crystal, space group, case, functional, remark, result, experiment
Sc2Ti2O7, C2/m, "Mg substituting for Sc, 25% Mg", GGA-PBE, -, net spin magnetic moment per cell 1 Bohr magnetons; largest local magnetic moment (spin contribution) 0.158 Bohr magnetons, -
orthorhombic O8PbSn3, Cmmm, "neutral tin vacancy (site 1 of 2), 24-site supercell", r²SCAN+D3(BJ), doubtful, calculated largest E_g near the Fermi energy 0.402 eV, -
tetragonal Hf3O8Zr, P-42m, "titanium substituting for hafnium (site 2 of 2), substitution level 1/6", GGA-PBEsol, -, length of lattice vector a 5.041 Å; unit-cell edge length c 5.058 Å; ⟨d⟩ from the doped site to its 4 NNs 1.880 Å; lattice volume change on a per-atom basis -1.435 %, -
MoSi4W, -, "thin (010)-oriented layer, t_film ≈ 8 Å, surface ∥ parent {001}_tet, As replacing the outermost Si", GGA-PBEsol, -, average nearest-neighbor distance 2.616 Å; thickness t measured between outermost atomic centres 6.765 Å; separation between a replacement atom and the closest atom in the rest of the thin film 2.688 Å, -
rhombohedral In2SeTe, R3m, -, PBE+D3, -, formation energy per atom -0.44 eV atom⁻¹, -
orthorhombic GeNi2Si, Pmn21, -, WC, -, DOS within ~0.2 eV of E_F 0.278 states/eV per atom, -
orthorhombic AlN8Sc7, Cmmm, "magnesium substituting for scandium (site 3 of 3), substitution level 1/14", GGA-PBE, doubtful: it includes the strain energy of another functional's geometry, substitution energy 3.41 eV, -
zinc-blende cadmium selenide, F-43m, "(110) surface plane, t_film = 6.6 Å", GGA-PBEsol, -, electron affinity χ 4.15 eV, "CdSe (wurtzite, P63mc): electron affinity 4.95 eV (300 K)"